First-principles data

Compound & Case & Functional & Remark & Removal energy of the most easily removed site found, with surface species providing any ligands [eV] \\
\hline
initially bare Si0.5Ge0.5(100), with buckled dimers (p(2×2)), after adsorbing 6.5 HCl per nm² & removal of one surface atom as GeCl4(g), 1.23 nm² cell & HSE06//r2SCAN+rVV10 & not checked against measurements; a rebuilt layer, which a real surface needn't reach; an upper bound; one random arrangement of the alloy & 3.92 \\
hydroxylated wurtzite ZnO(0001) with 5.6 bridging OH per nm², after adsorbing 3.7 HCl per nm² & removal of one surface atom as ZnCl2(g), cell area 1.08 nm² & HSE06//r2SCAN+rVV10 & not checked against measurements; a rebuilt layer, which a real surface needn't reach; an upper bound; the polar slab has an unscreened field & 3.26 \\
initially clean α-Al$_{2}$O$_{3}$(0001) surface with 5.1 O atoms per nm² each replaced by 2 Br & removal of one surface atom as AlBr3(g), cell area 1.37 nm² & r2SCAN+rVV10 & not checked against measurements; a rebuilt layer, which a real surface needn't reach; an upper bound & 0.81 \\
Si(100) 2×1 with both atoms of every dimer bearing one H, after 2.5 HF per nm² have adsorbed & removal of one surface atom as SiF3(g), cell area 1.18 nm² & r2SCAN+rVV10 & not checked against measurements; a rebuilt layer, which a real surface needn't reach; an upper bound & 2.80 \\
initially bare Cu(100), after adsorbing 11.8 Cl per nm² & removal of one surface atom as CuCl(g), 1.01 nm² cell & RPBE//r2SCAN+rVV10 & not checked against measurements; a rebuilt layer, which a real surface needn't reach; an upper bound & 2.19 \\
ruthenium (0001) surface, bare before adsorption, with 23.8 × 10¹⁴ H atoms/cm² adsorbed & removal of one surface atom as RuH(g), cell area 0.76 nm² & r2SCAN+rVV10 & not checked against measurements; an upper bound & 6.53 \\
nickel (100) surface, bare before adsorption, with 4.2 × 10¹⁴ H atoms/cm² adsorbed & removal of one surface atom as Ni(g), cell area 0.96 nm² & RPBE//r2SCAN+rVV10 & not checked against measurements; a rebuilt layer, which a real surface needn't reach; an upper bound; its electronic state is in doubt & 4.99 \\
4H-SiC(0001), with one H on each top Si atom, after adsorbing 12.2 O per nm² & removal of one surface atom as Si(g), cell area 0.98 nm² & r2SCAN+rVV10 & not checked against measurements; a rebuilt layer, which a real surface needn't reach; an upper bound; on the hexagonally stacked one of this polytype's two terraces & 12.96 \\
aluminum (100) surface, bare before adsorption, with 9.4 × 10¹⁴ O atoms/cm² adsorbed & removal of one surface atom as AlO(g), cell area 1.27 nm² & RPBE//r2SCAN+rVV10 & not checked against measurements; a rebuilt layer, which a real surface needn't reach; an upper bound & 5.57 \\
initially clean monoclinic ZrO$_{2}$($\bar{1}$11) with 1.5 HF per nm² adsorbed & removal of one surface atom as H2O(g), cell area 1.33 nm² & rev-vdW-DF2//r2SCAN+rVV10 & not checked against measurements; an upper bound & 1.93 \\
hydroxylated MgO(111) surface (13.1 bridging OH per nm²) after adsorption of 2.2 HF per nm² & removal of one surface atom as H2O(g), cell area 0.92 nm² & r2SCAN+rVV10 & not checked against measurements; a rebuilt layer, which a real surface needn't reach; an upper bound & 0.65 \\
(101) surface of anatase TiO$_{2}$, initially clean, following adsorption of 5.2 HBr nm⁻² & removal of one surface atom as H2O(g), cell area 1.16 nm² & RPBE//r2SCAN+rVV10 & not checked against measurements; an upper bound & 0.78 \\